Ga₃In₂P₃As₂ (space group Cm), Cd_Ga defect (site 2 of 3), 1 in every 9 substituted by OFR2 (remark: doubtful) => substitution energy 0.91 eV
ZnRh₅W₄(110) surface (space group P4/mmm), 7.8 Å thin film by hybrid DFT (HSE06) => work function 4.66 eV
CsAgAu2Se2 (space group C2/m) by hybrid DFT (HSE06) => computed largest energy gap near the Fermi level 2.338 eV, computed energy separation between the highest filled and lowest empty states 2.338 eV
Ta4ZnGaC2 (space group P-6m2), (11-20) surface, 4.6 Å film by optB88-vdW (remark: doubtful: it includes the strain energy of another functional's geometry) => specific surface energy 2.73 J m⁻²
Zr₄SiC₂ (space group P2₁/m), Cᵢ (q = 0) defect, 28-atom supercell by r2SCAN+SOC => electronic DOS in a window of about ±0.4 eV centered on the Fermi energy 0.415 states/eV per atom
HfZr2Ti3N6 (space group P2/m), B substituting for N (next to 4 Ti and 2 Zr), 1 in 12 by hybrid DFT (HSE06) => substitution energy 1.77 eV
CdZn₂Mg₂O₅ (space group Imm2) by SevenNet-0 (machine-learned potential) => volume per atom 13.2 Å³ per atom
PtCo₂ (space group I4/mmm) by OFR2 => electronic DOS in a window of about ±0.4 eV centered on the Fermi energy 0.974 states/eV per atom, spin polarization near EF -58.48 %, largest local magnetic moment (spin contribution) 1.814 Bohr magnetons